Calculated properties

According to HSE, low-temperature covellite (CuS) (r²SCAN geometry, a < b < c setting) has a ballistic conductance per area (across the (111) plane) of 0.410 ×10¹⁵ S/m². According to binary-encounter-Bethe (BEB) theory on Hartree-Fock orbitals with an ωB97M-V threshold, gaseous AsMe (name: methylarsenic) (remark: not checked against measurements) has an electron-impact ionization rate coefficient (Maxwellian electrons, kT = 2 eV) of 5.3e-16 m³/s, an electron-impact ionization rate coefficient (Maxwellian electrons, kT = 3 eV) of 3.2e-15 m³/s, an electron-impact ionization rate coefficient (Maxwellian electrons, kT = 5 eV) of 1.6e-14 m³/s and an electron-impact ionization rate coefficient (Maxwellian electrons, kT = 10 eV) of 6.5e-14 m³/s. At the LAK on r2SCAN geometries level, an O atom (neighbours Zn at 1.93 Å (which has 4 O), Zn at 1.95 Å (4 O), Zn at 1.96 Å (3 O), In at 2.29 Å (6 O); 3.34 Å from the defect) at an O vacancy (charge +1; the missing O was bonded to 1 In and 2 Zn; nearest metals Zn at 1.7 Å, Zn at 1.9 Å, In at 2.4 Å, In at 3.4 Å and Zn at 3.6 Å) in a-In-Zn-O (cation ratio In:Zn = 1:1) (remark: not checked against measurements; a learned potential made the glass; it may ionize in a larger cell; this form is never the stable one in HSE06) shows an isotropic ¹⁷O hyperfine coupling of -36.9 MHz, a principal ¹⁷O hyperfine value (smallest in size) of -27.6 MHz, a principal ¹⁷O hyperfine value (middle in size) of -27.8 MHz and a principal ¹⁷O hyperfine value (largest in size) of -55.3 MHz. According to HSE, Mn on Ga's site next to a vacancy of Ga in wurtzite GaN (space group P63mc) (net spin 2 μB at charge -1 and 3 μB at charge -2) (remark: the spin is unsure; may be a broken-symmetry spin state; such energies were too low in their lab check) has a vertical emission energy if radiative (electron capture at charge -1) of 0.75 eV, a vertical photoionization energy (electron release from charge -2) of 1.93 eV, a vertical emission energy if radiative (hole capture at charge -2) of 1.28 eV and a vertical photoionization energy (hole release from charge -1) of 2.47 eV. At the RPBE//rev-vdW-DF2 level, the reaction AlH2(hfac)* → AlH2* + hfac* on Rh(111) (hfac: hexafluoroacetylacetonate) (remark: this method puts whole depositions too far uphill; a bond is so stretched that an adsorbate may be little more than its pieces) shows a reaction energy (each species adsorbed separately) of 0.67 eV. At the HSE level, yttrium and niobium co-doped tetragonal-phase Hf0.5Zr0.5O2 (P42/nmc), at 12.5% and 12.5% of cation sites, respectively (stress-free, Hf12Zr12Y4Nb4O64 SQS supercell, one configuration) (remark: not checked against measurements) shows a shortest edge of the pseudocubic cell of 5.097 Å, a middle edge of the pseudocubic cell of 5.112 Å and a longest edge of the pseudocubic cell of 5.194 Å. At the r2SCAN+rVV10 level, layered hexagonal (held flat) GaN with Mg on 25% of the cation sites and Hf on 25% of the cation sites (stress-free, one quasi-random Ga24Mg12Hf12N48 cell) shows a mean Bader charge of Ga of 1.67 e, a mean Bader charge of Mg of 1.71 e, a mean Bader charge of Hf of 2.35 e and a mean Bader charge of N of -1.85 e. At the HSE level, P substituting for O (P_{O}) in indium gallium zinc oxide (InGaZnO4) (space group P2/m) (Ga and Zn ordered in rows, charge 0, spin 1/2, on the O site with 2 Ga and 2 Zn at a mean 2.03 Å, about Cs symmetry, nucleus: O with 1 Ga at 1.90 Å and 3 In at 2.18 to 2.24 Å, 3.09 Å from the atom with the most spin, mean of 2 alike) (remark: this charge is never the stable one) shows a principal ¹⁷O hyperfine value (smallest in size) of -8.46 MHz, a principal ¹⁷O hyperfine value (middle in size) of -8.70 MHz, a principal ¹⁷O hyperfine value (largest in size) of -19.3 MHz and a core-polarization part of the isotropic ¹⁷O hyperfine coupling of 2.67 MHz.